{"compound": "a free-standing (-101) film of 8 cation layers cut from monoclinic (P21/c) HfO2", "system": "bare", "method": "r2SCAN+rVV10", "remark": "not checked against measurements", "cation layer 1–2 spacing (surface layer = 1, avg. of both sides) [Å]": 1.788, "cation layer 2–3 spacing (surface layer = 1, avg. of both sides) [Å]": 1.953, "cation layer 3–4 spacing (surface layer = 1, avg. of both sides) [Å]": 1.984, "cation layer 4–5 spacing (surface layer = 1, avg. of both sides) [Å]": 1.943}
{"compound": "a-InGaZnO4 (cooling rate 270 K/ps)", "system": "O atom (bonded to 2 In and 1 Ga; 1.81 Å from the defect) at an O vacancy (charge +2; the missing O was bonded to 1 In, 1 Ga and 1 Zn; nearest metals In at 1.9 Å, Zn at 2.0 Å, Ga at 2.5 Å, Ga at 3.1 Å and Ga at 3.3 Å)", "method": "r2SCAN", "remark": "such values missed their lab check; a learned potential made the glass", "¹⁷O NMR quadrupolar coupling parameter C_Q [MHz]": 5.77, "quadrupole asymmetry parameter η": 0.44}
{"compound": "surface reaction SiHOC(CH3)(CHC(CH3)(O))_ads → acac_ads + SiH_ads on Mo(110)", "system": "acac: acetylacetonate", "method": "r2SCAN+rVV10//rev-vdW-DF2", "remark": "the same calculation in rev-vdW-DF2 missed its lab check", "activation energy from the adsorbed reactant [eV]": 0.05}
{"compound": "a Ga dangling bond (backed by three N) near the interface of Si3N4 on the polar faces of GaN", "system": "0.6 Å into the GaN from interface 1, the Ga face, (0001), of GaN against Si3N4, total charge 0, reaction: Ga• + H2 → Ga-H + H", "method": "HSE06 + transition-state theory with a kT/h prefactor", "remark": "one path at one site in one model; the released atom ends up bonded, not free; not checked against measurements", "base-10 logarithm of the zero-point-corrected forward rate in s⁻¹ at 125 °C": 6.0, "base-10 logarithm of the zero-point-corrected forward rate in s⁻¹ at 400 °C": 9.1, "base-10 logarithm of the reverse rate constant (s⁻¹) including zero-point energy at 125 °C": -2.2, "base-10 logarithm of the reverse rate constant (s⁻¹) including zero-point energy at 400 °C": 4.2}
{"compound": "aqueous-phase scission of the silicon–germanium bond in Si(GeH3)F2-GeH3 (a molecular model for SiGe) by the HF2⁻ ion", "system": "microsolvated by 3 extra waters, 1 mol/L etchant, associative route", "method": "ωB97M-V/C-PCM//B3LYP-D4", "remark": "this method missed its lab check; the change with temperature is unreliable; B3LYP-D4 and ωB97M-V disagree, so the saddle may be misplaced; ωB97M-V's barriers for Ge and SiGe are far above those from measured etch rates", "log10(k_Eyring/s⁻¹) per bond at 80 °C with 1 mol/L etchant": 5.0}
{"compound": "[ScF(H2O)5]²⁺ complex in water", "system": "geometry: octahedral, multiplicity: 1", "method": "B3LYP-D4/C-PCM with no outer waters", "O–H bond length of the H with the most positive partial charge [Å]": 0.971, "zero-point energy [kJ/mol]": 318.2, "CN_Sc": 6}
{"compound": "Nb(CH3)3Cl* → Nb(CH3)3* + Cl* on the Si-terminated NbSi2(10-12) surface", "method": "harmonic transition-state theory on RPBE//rev-vdW-DF2", "remark": "the surface itself rearranges; the barrier may be far too high, as the path may not begin at the reactant's lowest pose", "log10 kb (s⁻¹ per site, unit coverages) at 300 °C": 2.0}
{"compound": "neutral V atom interacting with a neutral Os atom in vacuum", "system": "lowest electronic state found, relative to the separated-atom limit", "method": "scalar-relativistic MP2", "remark": "not checked against measurements", "E_int at R = 0.35 Å [eV]": 6489.2, "E_int at R = 0.4 Å [eV]": 4418.8, "E_int at R = 0.45 Å [eV]": 3084.7, "E_int at R = 0.5 Å [eV]": 2213.0, "E_int at R = 0.6 Å [eV]": 1206.6, "E_int at R = 0.7 Å [eV]": 670.2}
{"compound": "surface reaction CH3Br_ads → CH3_ads + Br_ads on Al3Sc(111), Al/Sc termination", "method": "harmonic transition-state theory on optB88-vdW//rev-vdW-DF2", "remark": "the same calculation in rev-vdW-DF2 missed its lab check on barriers", "log10(kf/s⁻¹) at 200 °C": 10.3, "log10(kf/s⁻¹) at 300 °C": 10.9, "log10(kf/s⁻¹) at 400 °C": 11.4, "log10 kb (s⁻¹ per site, unit coverages) at 300 °C": -3.5, "log10 of the reaction probability per gas-surface collision at 300 °C": 0.0}
{"compound": "interstitial boron impurity just beneath the (111) face of rhodium", "system": "B: 1.8 at./nm², strongest-binding site ≤ 2.15 Å deep", "method": "rev-vdW-DF2", "B height above the topmost atoms of the clean surface [Å]": -0.89, "B–Rh NN distance [Å]": 2.02, "net Bader charge of B [e]": 0.35}
{"compound": "methylated amorphous SiO2 as a model for SiOCH, with 2.8 Si–CH3 nm⁻² and 1.4 OH nm⁻²", "system": "H2O adsorbed on a full inhibitor layer of butylphosphonic acid (bound by BuPO3H2 + OH* → PC4H10O3* + H2O; 0.7 per nm²), 1.45 nm² periodic slab model", "method": "r2SCAN+rVV10", "remark": "one patch of a glass that a learned potential made; the slab may have a lower form", "minimum interatomic distance between O of the adsorbed molecule and H of the substrate surface [Å]": 1.61, "minimum interatomic distance between H of the adsorbed molecule and O of the substrate surface [Å]": 2.15, "net QTAIM (Bader) charge of the adsorbed species [e]": 0.03}
{"compound": "amorphous In-Ga-Zn oxide (In:Ga:Zn = 1:3:2)", "system": "H atom (of a hydroxyl; nearest O at 0.974 and 2.01 Å; its O has Zn at 2.07 Å (which has 4 O), In at 2.12 Å (5 O)) at interstitial H (charge +1; as a hydroxyl; nearest metals Zn at 2.4 Å, Zn at 2.5 Å, In at 2.6 Å, Ga at 2.6 Å and In at 2.7 Å)", "method": "LAK on r2SCAN geometries", "remark": "such values missed their lab check, which had only other elements; a learned potential made the glass", "NQCC C_Q for ²H [MHz]": 0.265, "quadrupole asymmetry parameter η": 0.03}
{"compound": "N2H4 adsorbed on bare Si(100), with buckled dimers (p(2×2))", "system": "coverage 0.85 per nm², intact", "method": "r2SCAN+rVV10", "remark": "this method missed its lab check; at best metastable, as a reacted form is lower in r2SCAN+rVV10", "E_ads (negative for stable adsorption) [eV]": -1.89}
{"compound": "gaseous AlEt3(PMe3)", "method": "PBE0-D3(BJ)", "μ [D]": 4.82, "HOMO level [eV]": -6.22, "computed E_LUMO − E_HOMO [eV]": 5.78, "ZPE [kJ/mol]": 808.0, "standard molar entropy S°_m(298 K) [J/(mol K)]": 580, "harmonic wavenumber of the most intense infrared absorption [1/cm]": 634}
{"compound": "wurtzite GaN", "system": "N vacancy defect complexed with a Fe-on-Ga substitution, charge +1, spin 5/2, about Cs symmetry, nucleus: Ga with 4 N at 1.94 to 1.95 Å, 3.2 Å from the atom with the most spin", "method": "PBEsol on HSE06 geometries", "CQ(⁶⁹Ga) [MHz]": 4.55, "spin density integrated over the atom's Voronoi cell [electrons]": 0.019}
{"compound": "ZrO2 in the tetragonal P42/nmc structure with Sm replacing 6.25% of the cations, charge-balanced by vacancies on 1.56% of the O sites", "system": "zero external stress, random alloy modelled by one Zr30Sm2O63 SQS", "method": "HSE06", "remark": "not checked against measurements", "minimum pseudocubic lattice parameter [Å]": 5.099, "bpc (apc ≤ bpc ≤ cpc) [Å]": 5.109, "longest pseudocubic lattice parameter [Å]": 5.191}
{"compound": "near-interfacial H_i defect in an a-Al2O3/a-In3GaZn2O8 stack", "system": "within amorphous In3GaZn2O8, 2.1 Å off interface 1, attached to 1 O in charge state q = +1, to 1 In and 1 Zn in charge state q = -1", "method": "HISS", "remark": "one site in one model; shallow levels aren't counted; includes a wider rearrangement of the stack", "stable charge state q for any EF in the a-In3GaZn2O8 gap [e]": 1}
{"compound": "gas-phase reaction Ga(guan)3 → Ga(guan)2 + guan", "system": "guan: N,N'-diisopropyl-2-dimethylamidoguanidinato", "method": "r2SCAN-D4//PBE0-D3(BJ)", "remark": "not checked against measurements", "BDE at 298 K [kJ/mol]": 297.3}
{"compound": "gaseous Ru(cyclo[C(CHCH3)CHCHCHCH])(dmpd)", "system": "dmpd: 2,4-dimethylpentadienyl", "method": "ωB97X-D3(BJ)", "μ [D]": 1.41}
{"compound": "Ru", "space_group": "P6_3/mmc", "system": "freestanding 0.64-nm-thick (0001)-oriented thin film, 3 layers of atoms, upper face decorated with ordered oxygen adatoms at an areal density of 7.9 nm⁻²", "method": "r2SCAN", "N(EF) per atom of the conductor [states/(eV atom)]": 0.946}
{"compound": "wurtzite-type GaN with boron substituted on 12.5% of the cation sites", "system": "zero external stress, random alloy modelled by one Ga42B6N48 SQS", "method": "r2SCAN+rVV10", "effective coordination number of gallium": 4.0, "average bond distance of Ga to its bonded neighbors [Å]": 1.935, "effective coordination number of boron": 3.8, "average bond distance of B to its bonded neighbors [Å]": 1.645, "effective coordination number of nitrogen": 3.6, "average bond distance of N to its bonded neighbors [Å]": 1.864}
{"compound": "2×1 reconstruction of the clean Si(001) surface", "system": "reaction P (second layer) + Si (top layer) → P (top layer) + Si (second layer) (direct exchange between the top two layers; the two bonded atoms swap places directly, with no adatom or vacancy to help), 2.36 nm² simulation cell", "method": "r2SCAN+rVV10", "remark": "not checked against measurements; a bare dimer is flat rather than buckled in some state; a structure isn't fully relaxed; its electronic state is in doubt", "reverse reaction barrier [eV]": 2.09}
{"compound": "amorphous-phase Si2N2O", "system": "reaction Si-O + HBr → Si-Br + H-O of one molecule with one Si-O bond, attacked Si centre linked to 3 O and 1 N, at one 1.63 Å bond selected for a low-lying TS and product, leaving O shared by 2 Si at an angle of 120°", "method": "PBE0-D3(BJ) on r2SCAN+rVV10 geometries", "remark": "barely checked against measurements; a learned potential made the glass; probably about 0.2 eV too low, to judge by coupled cluster on molecules; the attacked bond doesn't fully break", "saddle-point energy (isolated molecule + pristine glass taken as zero) [eV]": 0.36, "Ea (from the molecule's lowest state next to the bond) [eV]": 0.23}
{"compound": "In2O3:Cl (Ia-3, 4.17% of O sites, [Cl] = 1.9×10²¹ cm⁻³)", "system": "periodic charge-neutral doping, pristine r2SCAN lattice constants, SOC not included", "method": "HSE06 on r2SCAN geometries", "remark": "not checked against measurements", "Fermi level position above the CBM [eV]": 1.750}